First-principles data

Compound	System	Method	Remark	Result
Ta(NtBu)(NEt2)3 adsorbed on Si(110), with one H on each top Si atom	coverage 0.60 per nm², intact	r2SCAN+rVV10	-	surface distortion energy 0.01 eV; adsorbate strain energy (distortion/interaction analysis) 0.05 eV; interaction energy of the deformed adsorbate and surface -0.83 eV; nonlocal correlation contribution to the adsorption energy (dispersion) -0.68 eV
GaEt3 adsorbed on θ-TaN(0001), with a full layer of NH in the places of the next N	molecular adsorption, coverage 1.12 nm⁻²	r2SCAN+rVV10	an idealized termination	surface distortion energy 0.01 eV; adsorbate strain energy (distortion/interaction analysis) 0.02 eV; interaction energy of the deformed adsorbate and surface -0.87 eV; nonlocal correlation contribution to the adsorption energy (dispersion) -0.62 eV
O3 adsorbed on hydroxylated monoclinic ZrO2(001), with 7.5 bridging OH per nm²	coverage 0.93 per nm², intact	r2SCAN+rVV10	-	surface distortion energy 0.09 eV; adsorbate strain energy (distortion/interaction analysis) 0.03 eV; interaction energy of the deformed adsorbate and surface -0.76 eV; nonlocal correlation contribution to the adsorption energy (dispersion) -0.19 eV; zero-point energy change upon adsorption (ΔZPE) 0.04 eV; top harmonic vibrational wavenumber of the adsorbate 1224 cm⁻¹
PH3 on fluorinated α-Al2O3(1-102) (8.2 terminal and 8.2 bridging F per nm²)	molecular adsorption, coverage 0.82 nm⁻²	r2SCAN+rVV10	the surface is metastable, as it has a lower form; a bond of the surface opens	surface distortion energy 1.71 eV; adsorbate strain energy (distortion/interaction analysis) 0.20 eV; interaction energy of the deformed adsorbate and surface -2.54 eV; nonlocal correlation contribution to the adsorption energy (dispersion) -0.18 eV; zero-point energy change upon adsorption (ΔZPE) 0.12 eV; top harmonic vibrational wavenumber of the adsorbate 2538 cm⁻¹
SiMe3Cl adsorbed on α-cristobalite SiO2(101) with 4.9 Si-H per nm²	molecular adsorption, coverage 0.61 nm⁻²	r2SCAN+rVV10	-	surface distortion energy 0.01 eV; adsorbate strain energy (distortion/interaction analysis) 0.00 eV; interaction energy of the deformed adsorbate and surface -0.35 eV; nonlocal correlation contribution to the adsorption energy (dispersion) -0.24 eV
hexafluorobutadiene adsorbed on Si0.5Ge0.5(100)-(2×1), with one Cl on each dimer atom	molecular adsorption, coverage 0.82 nm⁻²	r2SCAN+rVV10	one random arrangement of the alloy	surface distortion energy 0.00 eV; adsorbate strain energy (distortion/interaction analysis) 0.00 eV; interaction energy of the deformed adsorbate and surface -0.34 eV; nonlocal correlation contribution to the adsorption energy (dispersion) -0.24 eV
O2 on GaAs(110) with every top Ga capped by one OH and every top As capped by one H	molecular adsorption, coverage 0.74 nm⁻²	r2SCAN+rVV10	the surface is metastable, as it has a lower form; a bond of the surface opens	surface distortion energy 3.26 eV; adsorbate strain energy (distortion/interaction analysis) 1.59 eV; interaction energy of the deformed adsorbate and surface -5.40 eV; nonlocal correlation contribution to the adsorption energy (dispersion) -0.21 eV; zero-point energy change upon adsorption (ΔZPE) 0.06 eV; top harmonic vibrational wavenumber of the adsorbate 865 cm⁻¹
adsorbed methanol (MeOH) on the bare (110) facet of GaSb	molecular adsorption, coverage 0.63 nm⁻²	r2SCAN+rVV10	-	surface distortion energy 0.11 eV; adsorbate strain energy (distortion/interaction analysis) 0.02 eV; interaction energy of the deformed adsorbate and surface -1.04 eV; nonlocal correlation contribution to the adsorption energy (dispersion) -0.17 eV; zero-point energy change upon adsorption (ΔZPE) 0.05 eV; top harmonic vibrational wavenumber of the adsorbate 3503 cm⁻¹
EtOH adsorbed on bare Nb(110)	coverage 0.81 per nm², intact	r2SCAN+rVV10	at best metastable, as a reacted form is lower in r2SCAN+rVV10	surface distortion energy 0.09 eV; adsorbate strain energy (distortion/interaction analysis) 0.07 eV; interaction energy of the deformed adsorbate and surface -1.32 eV; nonlocal correlation contribution to the adsorption energy (dispersion) -0.29 eV
SiMe3Cl adsorbed on bare tetragonal SrTiO3(001), SrO-ended	molecular adsorption, coverage 0.83 nm⁻²	r2SCAN+rVV10	the real surface's reconstruction is left out; at best metastable, as a reacted form is lower in r2SCAN+rVV10	surface distortion energy 0.01 eV; adsorbate strain energy (distortion/interaction analysis) 0.06 eV; interaction energy of the deformed adsorbate and surface -0.71 eV; nonlocal correlation contribution to the adsorption energy (dispersion) -0.31 eV
acetylacetone (enol) adsorbed on fluorinated bixbyite In2O3(111), with 10.1 F per nm²	coverage 0.56 per nm², intact	r2SCAN+rVV10	one of several forms of this termination	surface distortion energy 0.66 eV; adsorbate strain energy (distortion/interaction analysis) 0.14 eV; interaction energy of the deformed adsorbate and surface -2.31 eV; nonlocal correlation contribution to the adsorption energy (dispersion) -0.44 eV
AlMe2(OiPr) adsorbed on fluorinated bixbyite Y2O3(111), with 3.1 bridging F per nm²	molecular adsorption, coverage 0.52 nm⁻²	r2SCAN+rVV10	-	surface distortion energy 0.41 eV; adsorbate strain energy (distortion/interaction analysis) 0.92 eV; interaction energy of the deformed adsorbate and surface -4.73 eV; nonlocal correlation contribution to the adsorption energy (dispersion) -0.57 eV
RuCp2 on bare ZrN(100)	molecular adsorption, coverage 0.73 nm⁻²	r2SCAN+rVV10	partly dissociated, with a bond stretched by over 18%	surface distortion energy 1.80 eV; adsorbate strain energy (distortion/interaction analysis) 6.55 eV; interaction energy of the deformed adsorbate and surface -10.43 eV; nonlocal correlation contribution to the adsorption energy (dispersion) -0.87 eV
BCl3 on pristine cubic (zinc-blende) ZnS(110)	molecular adsorption, coverage 0.82 nm⁻²	r2SCAN+rVV10	-	surface distortion energy 0.49 eV; adsorbate strain energy (distortion/interaction analysis) 1.56 eV; interaction energy of the deformed adsorbate and surface -2.99 eV; nonlocal correlation contribution to the adsorption energy (dispersion) -0.36 eV; zero-point energy change upon adsorption (ΔZPE) 0.01 eV; top harmonic vibrational wavenumber of the adsorbate 759 cm⁻¹
MoOCl4/CoSi2(111) adsorption system, bare substrate with Si-Co-Si trilayer termination	molecular adsorption, coverage 0.91 nm⁻²	r2SCAN+rVV10	partly dissociated, with a bond stretched by over 18%; at best metastable, as a reacted form is lower in r2SCAN+rVV10	surface distortion energy 0.50 eV; adsorbate strain energy (distortion/interaction analysis) 4.57 eV; interaction energy of the deformed adsorbate and surface -8.37 eV; nonlocal correlation contribution to the adsorption energy (dispersion) -0.67 eV; zero-point energy change upon adsorption (ΔZPE) 0.00 eV; top harmonic vibrational wavenumber of the adsorbate 769 cm⁻¹
C2H4 on clean β-Si3N4(0001)	molecular adsorption, coverage 0.67 nm⁻²	r2SCAN+rVV10	the surface is metastable, as it has a lower form	surface distortion energy 1.24 eV; adsorbate strain energy (distortion/interaction analysis) 3.17 eV; interaction energy of the deformed adsorbate and surface -7.14 eV; nonlocal correlation contribution to the adsorption energy (dispersion) -0.23 eV; zero-point energy change upon adsorption (ΔZPE) 0.16 eV; top harmonic vibrational wavenumber of the adsorbate 3086 cm⁻¹
W(NtBu)2(NMe2)2 adsorbed on fluorinated wurtzite ZnO(10-10), with 11.9 F per nm²	molecular adsorption, coverage 0.50 nm⁻²	r2SCAN+rVV10	the surface is metastable, as it has a lower form; a bond of the surface opens	surface distortion energy 1.86 eV; adsorbate strain energy (distortion/interaction analysis) 1.19 eV; interaction energy of the deformed adsorbate and surface -5.56 eV; nonlocal correlation contribution to the adsorption energy (dispersion) -0.91 eV
BF3 adsorbed on bare Pt(111)	coverage 0.94 per nm², intact	r2SCAN+rVV10	-	surface distortion energy 0.00 eV; adsorbate strain energy (distortion/interaction analysis) 0.01 eV; interaction energy of the deformed adsorbate and surface -0.35 eV; nonlocal correlation contribution to the adsorption energy (dispersion) -0.21 eV; zero-point energy change upon adsorption (ΔZPE) 0.00 eV; top harmonic vibrational wavenumber of the adsorbate 1430 cm⁻¹
CoCp2 adsorbed on bare Ir(111)	coverage 0.98 per nm², intact	r2SCAN+rVV10	partly dissociated, with a bond stretched by over 18%	surface distortion energy 0.38 eV; adsorbate strain energy (distortion/interaction analysis) 5.12 eV; interaction energy of the deformed adsorbate and surface -8.31 eV
RuCp2 adsorbed on AlN(10-10), with one F on each top Al and one H on each top N	molecular adsorption, coverage 1.08 nm⁻²	r2SCAN+rVV10	-	surface distortion energy 0.04 eV; adsorbate strain energy (distortion/interaction analysis) 0.01 eV; interaction energy of the deformed adsorbate and surface -0.61 eV; nonlocal correlation contribution to the adsorption energy (dispersion) -0.36 eV
dicobalt hexacarbonyl tert-butylacetylene adsorbed on amorphous HfO2 with 6.7 F per nm²	coverage 0.84 per nm², intact	r2SCAN+rVV10	one small patch, and a learned potential made the glass; the surface is metastable, as it has a lower form	surface distortion energy 0.14 eV; adsorbate strain energy (distortion/interaction analysis) 0.10 eV; interaction energy of the deformed adsorbate and surface -1.65 eV; nonlocal correlation contribution to the adsorption energy (dispersion) -0.81 eV
C5H5N adsorbed on clean Ag(111)	molecular adsorption, coverage 0.87 nm⁻²	r2SCAN+rVV10	-	surface distortion energy 0.02 eV; adsorbate strain energy (distortion/interaction analysis) 0.01 eV; interaction energy of the deformed adsorbate and surface -0.78 eV; nonlocal correlation contribution to the adsorption energy (dispersion) -0.32 eV
ethanol on the clean Re(0001) surface	molecular adsorption, coverage 0.95 nm⁻²	r2SCAN+rVV10	-	surface distortion energy 0.05 eV; adsorbate strain energy (distortion/interaction analysis) 0.04 eV; interaction energy of the deformed adsorbate and surface -1.08 eV; nonlocal correlation contribution to the adsorption energy (dispersion) -0.35 eV
O3 adsorbed on GaN(0001), with three Cl for every four top Ga atoms	coverage 0.95 per nm², intact	r2SCAN+rVV10	distant slab atoms move, so it may depend on the cell's size; the slab has an unscreened polarization field; at best metastable, as a reacted form is lower in r2SCAN+rVV10	surface distortion energy 0.69 eV; adsorbate strain energy (distortion/interaction analysis) 0.22 eV; interaction energy of the deformed adsorbate and surface -1.23 eV; nonlocal correlation contribution to the adsorption energy (dispersion) -0.22 eV; zero-point energy change upon adsorption (ΔZPE) 0.05 eV; top harmonic vibrational wavenumber of the adsorbate 1307 cm⁻¹
GaMe3 adsorbed on graphite(0001)	molecular adsorption, coverage 0.77 nm⁻²	r2SCAN+rVV10	-	surface distortion energy 0.00 eV; adsorbate strain energy (distortion/interaction analysis) 0.01 eV; interaction energy of the deformed adsorbate and surface -0.57 eV; nonlocal correlation contribution to the adsorption energy (dispersion) -0.38 eV
ZrCl4 adsorbed on Co(0001), with a full layer of H in fcc hollows	coverage 1.19 per nm², intact	r2SCAN+rVV10	-	surface distortion energy 0.00 eV; adsorbate strain energy (distortion/interaction analysis) 0.01 eV; interaction energy of the deformed adsorbate and surface -0.49 eV; nonlocal correlation contribution to the adsorption energy (dispersion) -0.39 eV; zero-point energy change upon adsorption (ΔZPE) 0.01 eV; top harmonic vibrational wavenumber of the adsorbate 425 cm⁻¹
adsorbed HBr on clean TiC(100)	molecular adsorption, coverage 0.82 nm⁻²	r2SCAN+rVV10	at best metastable, as a reacted form is lower in r2SCAN+rVV10	surface distortion energy 0.02 eV; adsorbate strain energy (distortion/interaction analysis) 0.00 eV; interaction energy of the deformed adsorbate and surface -0.35 eV; nonlocal correlation contribution to the adsorption energy (dispersion) -0.16 eV; zero-point energy change upon adsorption (ΔZPE) 0.03 eV; top harmonic vibrational wavenumber of the adsorbate 2581 cm⁻¹
EtOH adsorbed on amorphous Ta2O5 with 4.7 OH per nm²	molecular adsorption, coverage 0.79 nm⁻²	r2SCAN+rVV10	one small patch, and a learned potential made the glass; the surface is metastable, as it has a lower form	surface distortion energy 0.72 eV; adsorbate strain energy (distortion/interaction analysis) 0.05 eV; interaction energy of the deformed adsorbate and surface -1.81 eV; nonlocal correlation contribution to the adsorption energy (dispersion) -0.24 eV
(2,4-dimethylpentadienyl)(ethylcyclopentadienyl)ruthenium adsorbed on bare β-Mo2N(001)	molecular adsorption, coverage 0.69 nm⁻²	r2SCAN+rVV10	partly dissociated, with a bond stretched by over 18%; the surface is metastable, as it has a lower form	surface distortion energy 1.20 eV; adsorbate strain energy (distortion/interaction analysis) 7.70 eV
SiMe3(NMe2) adsorbed on bare NiO(100)	molecular adsorption, coverage 0.73 nm⁻²	r2SCAN+rVV10	no Hubbard U	surface distortion energy 0.18 eV; adsorbate strain energy (distortion/interaction analysis) 0.29 eV; interaction energy of the deformed adsorbate and surface -1.92 eV; nonlocal correlation contribution to the adsorption energy (dispersion) -0.66 eV
CF2 adsorbed on Cl-terminated Ge(111), with one Cl on each top Ge atom	molecular adsorption, coverage 0.80 nm⁻²	r2SCAN+rVV10	at best metastable, as a reacted form is lower in r2SCAN+rVV10	surface distortion energy 0.00 eV; adsorbate strain energy (distortion/interaction analysis) 0.00 eV; interaction energy of the deformed adsorbate and surface -0.15 eV; nonlocal correlation contribution to the adsorption energy (dispersion) -0.09 eV; zero-point energy change upon adsorption (ΔZPE) 0.02 eV; top harmonic vibrational wavenumber of the adsorbate 1205 cm⁻¹
CF2 adsorbed on bare TaC(100)	coverage 0.78 per nm², intact	r2SCAN+rVV10	at best metastable, as a reacted form is lower in r2SCAN+rVV10	surface distortion energy 0.39 eV; adsorbate strain energy (distortion/interaction analysis) 0.03 eV; interaction energy of the deformed adsorbate and surface -2.42 eV; nonlocal correlation contribution to the adsorption energy (dispersion) -0.17 eV; zero-point energy change upon adsorption (ΔZPE) 0.06 eV; top harmonic vibrational wavenumber of the adsorbate 1150 cm⁻¹